First-principles data

Task: estimate the r²SCAN result for MnTiTe2 in P-6m2.
Answer: density 6.30 g cm⁻³, energy above the lowest-energy combination of other phases 219 meV per atom, cohesive energy of the solid 3.61 eV atom⁻¹ and density of states at the Fermi level 0.26 per eV per atom